DFT results

Y-doped, O-deficient tetragonal Hf0.5Zr0.5O2 (P42/nmc) with Y on 12.5% of cation sites and compensating vacancies on 3.12% of O sites (relaxed lattice parameters and positions (zero stress), one Hf14Zr14Y4O62 SQS, no configurational averaging) was studied in r2SCAN+rVV10, where its min(apc, bpc, cpc) equals 5.107 Å, its pseudocubic lattice parameter bpc, with apc ≤ bpc ≤ cpc equals 5.111 Å and its length of the longest pseudocubic cell edge equals 5.149 Å. fluorite-type AuGa2 ((001) single crystal, in-plane transport perpendicular to [110], fully diffuse surface scattering (p = 0)) was studied in r2SCAN + a Boltzmann size-effect model (remark: not checked against measurements; its bulk resistivity comes from a calculation that missed its lab check), where its ρ_film (5 nm, 295 K) equals 19.7 μΩ cm, its ρ_film (10 nm, 295 K) equals 15.4 μΩ cm and its ρ_film (20 nm, 295 K) equals 12.8 μΩ cm. Within HSE06 hybrid DFT, O vacancy in the vicinity of the a-In3GaZn2O8/a-HfO2 interface (a-HfO2 side, 2.0 Å from interface 1, local coordination 2 Hf + 1 Zn) (remark: one site in one model; one charge is only metastable; the carrier is trapped on other atoms nearby; not converged with the cell's size; a lower structure may be missing; this method missed its lab check; includes rebonding) is found to have a vertical transition level relative to the a-In3GaZn2O8 valence band maximum, q = +1 → +2 of 1.40 eV, an E_rel (q: +1 → +2, after the vertical transition) of 1.59 eV and a total mass-weighted displacement, +2/+1 of 10.3 amu^½ Å. the 180° wall between polar domains on the (10-10) plane of wurtzite Ga0.667In0.333N (inversion domain boundary of zigzag IDB* type, one randomly generated alloy arrangement with 216 sites) was studied in r2SCAN+rVV10 (remark: not checked against measurements), where its domain-wall energy equals 288 mJ/m² and its mean Eb for domain wall motion by one step, wall kept flat equals 543 mJ/m². Within r2SCAN molecular dynamics, the recoil ejection of Al from the surface of bare α-Al2O3(0001) (kick 25° from the outward normal at a random open azimuth to the Al atom, which has 3 Al-O bonds to the surface and is outermost, 1.37 nm² cell at 0 K, one trajectory after a recoil of 18.42 eV) is found to have a normal kinetic energy of the Al atom at 52.48 fs of 2.43 eV and a normal kinetic energy of the Al atom at 64.92 fs of 1.95 eV. C15 YPt2 (r2SCAN-relaxed structure) was studied in r2SCAN + Boltzmann transport with a constant mean free path (remark: not checked against measurements), where its transverse Lorentz-force magnetoresistance Δρ/ρ (mean over three axes, B × MFP = 100 T nm) equals 1.4 %, its transverse Lorentz-force magnetoresistance Δρ/ρ (mean over three axes, B × MFP = 1000 T nm) equals 53 %, its longitudinal orbital magnetoresistance Δρ/ρ at Bℓ = 100 T nm, averaged over three axes equals 0.43 % and its longitudinal orbital magnetoresistance Δρ/ρ at Bℓ = 1000 T nm, averaged over three axes equals 9.4 %. Within PBE0-D3(BJ)//ωB97X-D3(BJ), the gas-phase dissociative ionization e⁻ + AlH(SMe) → Al(SMe)⁺ + H + 2 e⁻ (remark: not checked against measurements) is found to have a thermochemical threshold at 0 K of 9.95 eV. Cl substituting for C (Cl_C) in β-SiC (1E20 defects/cc, defect charge +1, free-carrier scattering off) was studied in r2SCAN + T-matrix and Boltzmann transport (remark: this method missed its lab check on dopants that give free carriers; the defect's scattering is probably a little low; may not be converged in the phonon mesh), where its lattice thermal conductivity κL at 200 K equals 355 W/(m·K), its lattice thermal conductivity κL at 400 K equals 182 W/(m·K) and its lattice thermal conductivity κL at 600 K equals 128 W/(m·K). Within harmonic transition-state theory on RPBE//rev-vdW-DF2, the reaction Ta(NH)I* → Ta(NH)* + I* on N-terminated ε-TaN(10-11) is found to have a log10 of the rate constant of the forward reaction in s⁻¹ at 200 °C of 6.8, a log10 of the rate constant of the forward reaction in s⁻¹ at 300 °C of 7.8, a log10 of the rate constant of the forward reaction in s⁻¹ at 400 °C of 8.5 and a lg(k_rev/s⁻¹) at 300 °C, site-normalised, unit coverages of 11.1. the intermediate in the aqueous cleavage of the Si-C bond of SiF3-CH3 (a cluster model of a low-k organosilicate) by HF (2 further explicit waters, etchant at 1 mol/L, associative path; at this point: adduct) was studied in B3LYP-D4/C-PCM, where its r(Si–C_leaving) equals 1.856 Å. A Ga atom (bonded to 4 O; 3.67 Å from the defect) at an O vacancy (charge +2; the missing O was bonded to 1 Ga and 3 Zn; nearest metals Zn at 2.1 Å, Zn at 2.4 Å, Ga at 2.5 Å, Ga at 2.9 Å and Zn at 3.2 Å) in amorphous multicomponent oxide with In, Ga and Zn cations in a mole ratio of 1:3:6 was studied in r2SCAN meta-GGA (remark: such values missed their lab check; a learned potential made the glass; the structure isn't a minimum in HSE06; includes a lasting rearrangement of the glass), where its ⁷¹Ga quadrupolar coupling constant C_Q equals -21.1 MHz and its ηQ equals 0.74. gas-phase ligand exchange between Al(CH3)3 and BH3 to form AlH(CH3)2 and BH2CH3 was studied in PBE0-D3(BJ)//ωB97X-D3(BJ) (remark: not checked against measurements), where its heat of reaction ΔH at 298 K equals -15.1 kJ mol⁻¹. An In atom (bonded to 6 O at 2.09 to 2.30 Å) in a-InZnO (In:Zn = 5:1) (quenched structure 1, no defects) was studied in r2SCAN with semicore states (remark: such values missed their lab check, which had only other elements; a learned potential made the glass), where its QCC C_Q for In-115 equals -199 MHz. An O atom (neighbours Zn at 2.07 Å (which has 4 O), In at 2.15 Å (5 O), In at 2.26 Å (5 O), In at 2.35 Å (6 O)) in amorphous multicomponent oxide with In, Ga and Zn cations in a mole ratio of 2:1:1 (quenched structure 5, no defects) was studied in LAK ΔSCF on r2SCAN geometries (remark: not checked against measurements; a learned potential made the glass), where its EB(O 1s) − ⟨EB(O 1s, defect-free film)⟩ equals -0.07 eV. the gas-phase oxidative addition Ir(hfac)(CO) + NH3 → IrH(hfac)(NH2)(CO) (hfac: hexafluoroacetylacetonate) was studied in r2SCAN-D4//ωB97X-D3(BJ) (remark: the same calculation in ωB97M-V missed its lab check on transition metals' reaction enthalpies; a species has a lower, rearranged form), where its heat of reaction ΔH at 298 K equals -153.4 kJ mol⁻¹. The reaction O-H* + Ru(tmm)(CO)3 → O-Ru(CO)3(tmm·H)* (Ru(tmm)(CO)3 = tricarbonyl(trimethylenemethane)ruthenium) at a full inhibitor layer of acetylacetone (enol) (bound by Hacac + OH* → C5H7O2* + H2O; 3.3 per nm²), less one molecule per cell, on amorphous HfO2 with 6.7×10¹⁴ OH/cm² (1.19 nm² of surface per supercell) was studied in ωB97M-V//r2SCAN+rVV10 (remark: not checked against measurements; a higher saddle may lie on the way; an unconfirmed saddle; one patch of a glass that a learned potential made), where its ETS − E(separated reactants) equals 1.38 eV, its activation energy Ea referenced to the adsorbed state equals 1.96 eV and its ΔE‡ shift of the TS level by the inhibitor (inhibited − uninhibited, best site on each) equals 0.83 eV.